Computed values

| compound | symmetry | system | functional | remark | result |
|---|---|---|---|---|---|
| Si solute at the (11-21)[1-100] symmetrical tilt grain boundary in hcp Ru | - | 1 solute atom per 0.84 nm² | r2SCAN | this method missed its lab check | solute segregation energy to the lowest-energy site from a substitutional site in bulk Ru (negative if bound) -0.76 eV |
| amorphous SiBCN containing 8 atomic percent hydrogen (modeled as Si<sub>28</sub>B<sub>24</sub>N<sub>54</sub>C<sub>8</sub>H<sub>10</sub>) | - | reaction Si-N + H2O → Si-OH + H-N of one molecule with one Si-N bond, one representative bond, d(Si–N) = 1.71 Å, attacked Si bound to 3 N + 1 C, leaving N to 1 H + 2 Si, angles to the bond at N = 114°, 128° | PBE0-D3(BJ) on r2SCAN+rVV10 geometries | not checked against measurements; the glass is a bond-switching model; this glass's gap and easiest reactions may be those of defects | energy of the unreacted molecule adjacent to the bond vs. the isolated molecule and guest-free glass -0.62 eV |
| gaseous In(vinyl)2 | - | name: divinylindium | ωB97M-V//ωB97X-D3(BJ) | - | proportion of In 5p character in the extra electron's orbital in the optimised anion structure 36 %; proportion of In 5s character in the extra electron's orbital in the optimised anion structure 34 %; proportion of C 2p character in the extra electron's orbital in the optimised anion structure 15 %; proportion of H 1s character in the extra electron's orbital in the optimised anion structure 5 %; proportion of C 2s character in the extra electron's orbital in the optimised anion structure 5 %; contribution from outside the free atoms' occupied shells to the extra electron's orbital in the optimised anion 4 % |
| amorphous indium-gallium oxide (3:1 In:Ga) | - | O atom (bonded to 2 In and 1 Ga; 3.48 Å from the defect) at interstitial H (charge +1; as a hydroxyl; nearest metals Ga at 2.4 Å, In at 2.5 Å, Ga at 2.5 Å, In at 2.5 Å and In at 2.6 Å) | r2SCAN | such values missed their lab check; a learned potential made the glass; the structure isn't a minimum in HSE06 | C_Q(¹⁷O) 5.48 MHz; asymmetry η<sub>Q</sub> of the quadrupole coupling tensor 0.24 |
| Si-N bond breaking in silicon nitride (modeled by the cluster Si(NHSiH<sub>3</sub>)<sub>3</sub>-NH<sub>2</sub>) by an aqueous etchant of HF plus H<sub>3</sub>PO<sub>4</sub> | - | 3 additional explicit water molecules, 1 M preassociated etchant, associative pathway | LC-ωPBE-D3(BJ)/SMD//B3LYP-D4 | this method missed its lab check; ωB97M-V's Si-N barriers are far below those from measured etch rates | ΔG‡ at 25 °C (maximum rise in G from the reactants or any prior on- or off-path minimum) 73.5 kJ mol⁻¹; log10(k<sub>Eyring</sub>/s⁻¹) per bond at 25 °C with 1 mol/L pre-associated etchant -0.1 |
| atomic Br adsorbed on hydroxylated monoclinic HfO2(-111), with 2.3 terminal OH and 2.3 bridging OH per nm² | - | at an adsorbate coverage of 0.76 per square nanometre | r2SCAN+rVV10 | - | closest bonding distance of adsorbate Br to surface Hf 2.81 Å; shortest donor-H-to-acceptor distance in O-H···Br hydrogen bonds from the surface 2.44 Å |
| the reaction Rh(C2H4)2(acac)(g) + 1/2 CH3CH2OH(g) → Rh(s) + 3/2 CH2CO(g) + 2 C2H4(g) + C2H2(g) + CO(g) + 5/2 H2(g) | - | acac: acetylacetonate | ωB97M(2) with measured sublimation enthalpies | the same calculation in ωB97M-V missed its lab check | enthalpy of reaction at 298 K 5.70 eV |
| Zr<sub>5</sub>ZnSn<sub>3</sub> | P6<sub>3</sub>/mcm | structure optimized with r2SCAN | r2SCAN + Boltzmann transport with a constant mean free path | this method missed its lab check; so anisotropic that a polycrystal's value can lie far from the mean | ordinary Hall coefficient for B ∥ a and ω<sub>cτ</sub> ≪ 1 at 295 K (R<sub>H</sub> < 0 for electrons) -2.36 ×10⁻¹⁰ m³/C; weak-field ordinary Hall constant at 295 K for a c-axis field (positive if hole-like) 13.9 ×10⁻¹⁰ m³/C; ordinary R<sub>H</sub> at 295 K (low-field limit, directional average, negative if electron-like) 3.06 ×10⁻¹⁰ m³/C |
| bare TiN(100) | - | MoOF4 adsorbed on a full inhibitor layer of aniline (bound by aniline → C6H6N* + ½ H2; 4.5 per nm²), 1.78 nm² cell | transition-state theory on optB88-vdW//r2SCAN+rVV10 | not checked against measurements; the adsorbed precursor is ionized, so this holds only at about one per cell; with estimated vibrations | Arrhenius parameter E<sub>a</sub> of molecular desorption at 400 °C 0.75 eV; log10 of the rate coefficient for molecular desorption in s⁻¹ at 250 °C 8.7; log10 of the rate coefficient for molecular desorption in s⁻¹ at 400 °C 10.3; log10 of the rate coefficient for molecular desorption in s⁻¹ at 550 °C 11.3 |
| alpha-Al<sub>2</sub>O<sub>3</sub> | - | substitutional Cu on the Al site (CuAl), q = 0, S = 1, approximate C3 symmetry | HSE06 | - | total spin-up minus spin-down population of the Al atoms 0.00 electrons; total spin-up minus spin-down population of the Cu atoms 1.08 electrons; total spin-up minus spin-down population of the O atoms 0.92 electrons |
| In-Ga-Zn oxide (amorphous, 2:2:1 metal atomic ratio) | - | O atom (bonded to 2 Ga and 1 Zn; to 1 In, 2 Ga and 1 Zn without the defect; 3.99 Å from the defect) at interstitial H (charge +1; as a hydroxyl; nearest metals Ga at 2.2 Å, Ga at 2.5 Å, Ga at 2.7 Å, In at 2.8 Å and Ga at 3.3 Å) | r2SCAN | not checked against measurements; a learned potential made the glass; without the cell's charged background, about 0.2 eV higher per unit of positive charge; with the core hole its sign may differ | O 1s BE shift (initial state only) vs. mean O BE of the defect-free film -0.15 eV; initial-state ΔBE(O 1s) vs. the same atom without the defect -0.08 eV |
| O vacancy in a TiN(001)/amorphous HfO<sub>2</sub>/TiN(001) stack | - | site in the amorphous HfO<sub>2</sub> film with 3 Hf bonds, 4.3 Å from the electrode's outermost plane at interface 2, 8.6×10¹³ cm⁻² | LAK | one site in one model; only its sign was checked against measurements | electron Schottky barrier shift (positive if the effective work function rises) -0.01 eV |